DFT results

Crystal & Case & Functional & Remark & Result \\
\hline
amorphous Al2O3 with 7.2 OH per nm² & reaction O-H* + MoCl5 → O-MoCl4* + HCl at a full inhibitor layer of acetylacetone (enol) (bound by Hacac + OH* → C5H7O2* + H2O; 3.6 per nm²), less one molecule per cell,, 1.11 nm² cell, gas at 10 Pa & transition-state theory on HSE06-D3(BJ)//r²SCAN+rVV10 & not checked against measurements; a product has no bond to the surface, and might desorb; a surface atom is drawn up, over an unknown barrier; from a constrained structure, not a true saddle; one patch of a glass that a learned potential made; the slab has a lower form; the top may be a constrained point on the way into the layer; with estimated vibrations & log kb (base 10, backward reaction, s⁻¹) at 400 °C 0.5 \\
amorphous InGaZnO4 with 6.9 OH per 100 Å² of surface & reaction MoOCl4 → MoOCl3* + Cl*, surface cell area 1.16 nm², p = 10 Pa & transition-state theory on rev-vdW-DF2//r²SCAN+rVV10 & this method missed its lab check on sticking probabilities; a higher saddle may lie on the way; one patch of a glass that a learned potential made; other bonds change too; the slab has a lower form & log kb (base 10, backward reaction, s⁻¹) at 250 °C 11.1 \\
TiN(111), with a full layer of O in the places of the next N, and H on one O in three, carrying the product of O-H* + Ru(dmbd)(CO)3 → O-Ru(CO)3(dmbd·H)* & reaction Ru(CO)3(dmbd·H)* + H2 → Ru(CO)2(dmbd·H)(H2)* + CO, 0.93 nm² cell, gas at 10 Pa & transition-state theory on optB88-vdW//r²SCAN+rVV10 & not checked against measurements; a structure isn't fully relaxed & log kb (base 10, backward reaction, s⁻¹) at 250 °C 11.3; Arrhenius-form activation energy for release of the gaseous product from the surface at 250 °C 0.30 eV; log10 of the first-order rate constant for desorption of the gaseous product in s⁻¹ at 250 °C 11.6 \\
W(110)-(2×1)-O (0.5 ML, threefold hollow sites) & reaction [C6H6N]* + HfCl4 → Cl* + [C6H6N]HfCl3* at a full inhibitor layer of aniline (bound by aniline → C6H6N* + ½ H2; 3.5 per nm²), less one molecule per cell,, surface cell area 1.70 nm², p = 10 Pa & transition-state theory on r²SCAN+rVV10 & not checked against measurements; from a constrained structure, not a true saddle; other bonds change too; with estimated vibrations & log kb (base 10, backward reaction, s⁻¹) at 250 °C 1.1 \\
Si(100)-(2×1), with one NH2 and one H on each dimer, and every NH2 on the same side of the row & reaction N-H* + MoOCl4 → N-MoOCl3* + HCl, 1.18 nm² cell, gas at 10 Pa & transition-state theory on r²SCAN+rVV10 & this method missed its lab check on sticking probabilities; the adsorbed by-product has given its proton to another atom; the path was followed in a higher electronic state & log kb (base 10, backward reaction, s⁻¹) at 250 °C 5.4 \\
amorphous HfO2 with 6.7 OH per nm² & reaction O-H* + Hf(OiPr)4 → O-Hf(OiPr)3* + iPrOH (Hf(OiPr)4 = tetraisopropoxohafnium) at a full inhibitor layer of bis(dimethylamino)dimethylsilane (bound by SiMe2(NMe2)2 + H* → SiC4H12N* + C2H7N; 1.7 per nm²), 1.19 nm² cell, gas at 10 Pa & transition-state theory on optB88-vdW//r²SCAN+rVV10 & not checked against measurements; a surface atom is drawn up, over an unknown barrier; from a constrained structure, not a true saddle; one patch of a glass that a learned potential made; the top may be a constrained point on the way into the layer; with estimated vibrations & log kb (base 10, backward reaction, s⁻¹) at 250 °C 8.9; log10 of the reactive sticking coefficient at 250 °C -8.4 \\
hydroxylated (0001) face of hexagonal La2O3 at an areal OH density of 10.0 nm⁻² & reaction MoO2Cl2 → MoO2Cl* + Cl*, surface cell area 1.20 nm², p = 10 Pa & transition-state theory on ωB97M-V//r²SCAN+rVV10 & r2SCAN+rVV10 missed its lab check on sticking probabilities; a higher saddle may lie on the way; an unconfirmed saddle; other bonds change too; the product is barely a minimum; the slab has a lower form; the surface has many forms, and lower ones may exist; with estimated vibrations & log kb (base 10, backward reaction, s⁻¹) at 250 °C 12.5 \\
Si-OH/Ge-H-terminated Si0.5Ge0.5(100), every dimer having OH on its Si and H on its Ge, on alternate sides of the row & reaction O-H* + MoF6 → O-MoF5* + HF, surface cell area 1.22 nm², p = 10 Pa & transition-state theory on r²SCAN+rVV10 & this method missed its lab check on sticking probabilities; one random arrangement of the alloy & log kb (base 10, backward reaction, s⁻¹) at 250 °C 5.0; log10 of the reactive sticking coefficient at 250 °C -0.4 \\
wurtzite CoO(0001) with 5.7 bridging OH per nm² (a model of cobalt's native oxide) & reaction [C2H5O]* + Hf(NMe2)4 → NMe2* + [C2H5O]Hf(NMe2)3 (Hf(NMe2)4 = tetrakis(dimethylamido)hafnium) at a full inhibitor layer of ethanol (bound by EtOH + OH* → C2H5O* + H2O; 5.7 per nm²), 1.40 nm² cell, gas at 10 Pa & transition-state theory on optB88-vdW//r²SCAN+rVV10 & not checked against measurements; an unconfirmed saddle; other bonds change too; this method nearly closes the oxide's gap; with estimated vibrations & log kb (base 10, backward reaction, s⁻¹) at 250 °C -5.8 \\
bare Mo(110) surface & reaction AlCl3 → AlCl2* + Cl* at a full inhibitor layer of (dimethylamino)trimethylsilane (bound by SiMe3(NMe2) → SiC5H14N* + ½ H2; 2.0 per nm²), surface cell area 1.54 nm², p = 10 Pa & transition-state theory on r²SCAN+rVV10 & not checked against measurements; a higher saddle may lie on the way; other bonds change too; the inhibitors move aside, over an unknown barrier; with estimated vibrations & log kb (base 10, backward reaction, s⁻¹) at 250 °C 5.7 \\
OH-terminated wurtzite ZnO(0001) with a bridging hydroxyl density of 5.6 nm⁻² & reaction MoF6 → MoF5* + F*, surface cell area 1.08 nm², p = 10 Pa & transition-state theory on HSE06-D3(BJ)//r²SCAN+rVV10 & r2SCAN+rVV10 missed its lab check on sticking probabilities; other bonds change too; the polar slab has an unscreened field & log kb (base 10, backward reaction, s⁻¹) at 250 °C 7.9 \\
hydroxylated monoclinic ZrO2(-111), with 4.5 bridging OH per nm² & reaction O-H* + MoCl5 → O-MoCl4* + HCl at a full inhibitor layer of trimethoxy(propyl)silane (bound by Si(nPr)(OMe)3 + H* → SiC5H13O2* + CH4O; 2.3 per nm²), less one molecule per cell,, 1.33 nm² cell, gas at 10 Pa & transition-state theory on r²SCAN+rVV10 & not checked against measurements; other bonds change too; with estimated vibrations & log kb (base 10, backward reaction, s⁻¹) at 400 °C 11.1; log10 of the reactive sticking coefficient at 400 °C 0.0 \\
bare Ru(10-10) surface & reaction Ru(EtCp)2 → C14H17Ru* + H* (by C-H scission; Ru(EtCp)2 = bis(ethylcyclopentadienyl)ruthenium) at a full inhibitor layer of (dimethylamino)trimethylsilane (bound by SiMe3(NMe2) → SiC5H14N* + ½ H2; 2.2 per nm²), less one molecule per cell,, surface cell area 0.92 nm², p = 10 Pa & transition-state theory on optB88-vdW//r²SCAN+rVV10 & not checked against measurements; its electronic state is in doubt; r2SCAN+rVV10's magnetism here may be an artefact; with estimated vibrations & log kb (base 10, backward reaction, s⁻¹) at 250 °C 4.1; log10 of the reactive sticking coefficient at 250 °C 0.0 \\
hydroxylated rutile SnO2(110), with 4.7 terminal OH and 4.7 bridging OH per nm² & reaction O-[C3H9Si]* + Hf(NMe2)4 → O-Hf(NMe2)3* + [C3H9Si]NMe2 (Hf(NMe2)4 = tetrakis(dimethylamido)hafnium) at a full inhibitor layer of (dimethylamino)trimethylsilane (bound by SiMe3(NMe2) + H* → SiC3H9* + C2H7N; 2.3 per nm²), 1.29 nm² cell, gas at 10 Pa & transition-state theory on HSE06-D3(BJ)//r²SCAN+rVV10 & not checked against measurements; a higher saddle may lie on the way; an unconfirmed saddle; its electronic state is in doubt; may be too low, as electrons probably enter the slab's coarsely sampled conduction band; other bonds change too; sensitive to the slab's thickness; the true top may be higher; with estimated vibrations & log kb (base 10, backward reaction, s⁻¹) at 250 °C -10.3 \\
bare Co(0001) surface & reaction CoCp(CO)2 → Co(C5H5)(CO)* + CO* (CoCp(CO)2 = dicarbonyl(cyclopentadienyl)cobalt) at a full inhibitor layer of acetylacetone (enol) (bound by Hacac → C5H7O2* + ½ H2; 2.7 per nm²), less one molecule per cell,, surface cell area 1.47 nm², p = 10 Pa & transition-state theory on rev-vdW-DF2//r²SCAN+rVV10 & not checked against measurements; a structure isn't fully relaxed; from a constrained structure, not a true saddle; with estimated vibrations & log kb (base 10, backward reaction, s⁻¹) at 250 °C 11.8 \\
bare TiC(100) & reaction [C4H9S]* + Hf(NMe2)4 → NMe2* + [C4H9S]Hf(NMe2)3 (Hf(NMe2)4 = tetrakis(dimethylamido)hafnium) at a full inhibitor layer of butanethiol (bound by BuSH → C4H9S* + H*; 2.5 per nm²), less one molecule per cell,, 1.21 nm² cell, gas at 10 Pa & transition-state theory on r²SCAN+rVV10 & not checked against measurements; from a constrained structure, not a true saddle; with estimated vibrations & log kb (base 10, backward reaction, s⁻¹) at 250 °C 9.9; log10 of the reactive sticking coefficient at 250 °C -9.5 \\
amorphous MoO3 with 4.1 OH per nm² (a model of molybdenum's native oxide) & reaction Ru(EtCp)2 → C14H17Ru* + H* (by C-H scission; Ru(EtCp)2 = bis(ethylcyclopentadienyl)ruthenium) at a full inhibitor layer of ethanol (bound by EtOH + OH* → C2H5O* + H2O; 3.4 per nm²), less one molecule per cell,, 1.46 nm² cell, gas at 10 Pa & transition-state theory on HSE06-D3(BJ)//r²SCAN+rVV10 & not checked against measurements; from a constrained structure, not a true saddle; its electronic state is in doubt; one patch of a glass that a learned potential made; with estimated vibrations & log kb (base 10, backward reaction, s⁻¹) at 250 °C -2.0 \\
amorphous WO3 with 4.1 OH per nm² (a model of tungsten's native oxide), carrying the product of O-H* + Ru(EtCp)(NC4H4) → O-Ru(EtCp)* + pyrrole & reaction Ru(EtCp)* + H2 → RuH(EtCp)* + H* (with that H on an atom that held the fragment), surface cell area 1.46 nm², p = 10 Pa & transition-state theory on optB88-vdW//r²SCAN+rVV10 & not checked against measurements; one patch of a glass that a learned potential made; the reference surface relaxed to a lower form & log kb (base 10, backward reaction, s⁻¹) at 250 °C 9.5 \\
amorphous SiO2 with 4.1 OH per 100 Å² of surface & reaction [C8H17O3P]H* + MoO2Cl2 → [C8H17O3P]MoO2Cl* + HCl at a full inhibitor layer of octylphosphonic acid (bound by OctPO3H2 + OH* → PC8H18O3* + H2O; 4.1 per nm²), surface cell area 1.45 nm², p = 10 Pa & transition-state theory on rev-vdW-DF2//r²SCAN+rVV10 & not checked against measurements; a chelated product may be lower; an unconfirmed saddle; one patch of a glass that a learned potential made; the slab has a lower form; with estimated vibrations & log kb (base 10, backward reaction, s⁻¹) at 400 °C 11.6 \\
bare (010) surface plane of NiSi (Pnma indexing, shortest cell edge along b) & reaction Ru(EtCp)2 → Ru(EtCp)* + EtCp* (Ru(EtCp)2 = bis(ethylcyclopentadienyl)ruthenium), surface cell area 1.13 nm², p = 10 Pa & transition-state theory on rev-vdW-DF2//r²SCAN+rVV10 & this method missed its lab check on sticking probabilities; a higher saddle may lie on the way; crowded by its periodic images; the slab has a lower form & log kb (base 10, backward reaction, s⁻¹) at 250 °C -0.4; log10 of the reactive sticking coefficient at 250 °C 0.0 \\
amorphous Si3N4 with 4.3 NH2 and 4.3 NH per nm² & reaction N-H* + Ir(MeCp)(chd) → N-Ir(chd)* + MeCpH (Ir(MeCp)(chd) = (1,3-cyclohexadiene)(methylcyclopentadienyl)iridium), 1.16 nm² cell, gas at 10 Pa & transition-state theory on optB88-vdW//r²SCAN+rVV10 & r2SCAN+rVV10 missed its lab check on sticking probabilities; a higher saddle may lie on the way; includes a surface proton's move; its edge-sharing tetrahedra may be unusually reactive; one patch of a glass that a learned potential made; the slab has a lower form & log kb (base 10, backward reaction, s⁻¹) at 250 °C 7.7 \\
bare Cu(100) & reaction C4H9S* → C4H9* + S* at a full inhibitor layer of butanethiol (bound by BuSH → C4H9S* + ½ H2; 5.9 per nm²), 1.01 nm² cell & transition-state theory on optB88-vdW//r²SCAN+rVV10 & r2SCAN+rVV10 missed its lab check on layers' densities and losses; the products may lie far above their lowest places; with estimated vibrations & log kb (base 10, backward reaction, s⁻¹) at 250 °C 9.2 \\
pristine cubic TaN(100), distorted & reaction Ru(dmbd)(CO)3 → C9H9O3Ru* + H* (by C-H scission, on the surface's metal atoms; Ru(dmbd)(CO)3 = tricarbonyl(2,3-dimethylbutadiene)ruthenium), surface cell area 1.54 nm², p = 10 Pa & transition-state theory on r²SCAN+rVV10 & this method missed its lab check on sticking probabilities; a structure isn't fully relaxed; other bonds change too; the ideal slab's distortion is peculiar to this cell; with estimated vibrations & log kb (base 10, backward reaction, s⁻¹) at 250 °C 4.3; log10 of the reactive sticking coefficient at 250 °C 0.0 \\
amorphous RuO2 film on Ru(0001) bearing 3.8 OH/nm² (model of the native oxide on Ru) & reaction C4H9S* + H2 → BuSH + H* at a full inhibitor layer of butanethiol (bound by BuSH + OH* → C4H9S* + H2O; 3.8 per nm²), surface cell area 1.57 nm², p = 10 Pa & transition-state theory on r²SCAN+rVV10 & this method missed its lab check on layers' densities and losses; a structure isn't fully relaxed; its electronic state is in doubt; one patch of a glass that a learned potential made; other bonds change too & log kb (base 10, backward reaction, s⁻¹) at 250 °C 2.7; Arrhenius-form activation energy for release of the gaseous product from the surface at 250 °C 1.89 eV; log10 of the prefactor of desorption of the gaseous product in s⁻¹ at 250 °C 19.2; log10 of the first-order rate constant for desorption of the gaseous product in s⁻¹ at 250 °C 1.0 \\
bare C54 TiSi2(001) surface & reaction C3H9Si* → CH3* + C2H6Si* at a full inhibitor layer of (dimethylamino)trimethylsilane (bound by SiMe3(NMe2) → SiC3H9* + C2H6N*; 1.3 per nm²), 1.57 nm² of surface per supercell & transition-state theory on r²SCAN+rVV10 & this method missed its lab check on layers' densities and losses; the products may lie far above their lowest places; the slab has a lower form; with estimated vibrations & log kb (base 10, backward reaction, s⁻¹) at 250 °C 9.0 \\
bare Rh(111) surface & reaction Ru(EtCp)2 → C14H17Ru* + H* (by C-H scission; Ru(EtCp)2 = bis(ethylcyclopentadienyl)ruthenium), surface cell area 0.99 nm², p = 10 Pa & transition-state theory on rev-vdW-DF2//r²SCAN+rVV10 & this method missed its lab check on sticking probabilities; a higher saddle may lie on the way; crowded by its periodic images; its electronic state is in doubt; r2SCAN+rVV10's magnetism here may be an artefact; with estimated vibrations & log kb (base 10, backward reaction, s⁻¹) at 250 °C 2.4; log10 of the reactive sticking coefficient at 250 °C 0.0 \\
bare NiAl(110) slab & reaction HfCp(NMe2)3 → C11H22HfN3* + H* (by C-H scission; HfCp(NMe2)3 = (cyclopentadienyl)tris(dimethylamido)hafnium), surface cell area 0.92 nm², p = 10 Pa & transition-state theory on r²SCAN+rVV10 & this method missed its lab check on sticking probabilities & log kb (base 10, backward reaction, s⁻¹) at 250 °C 4.8; log10 of the reactive sticking coefficient at 250 °C -5.6 \\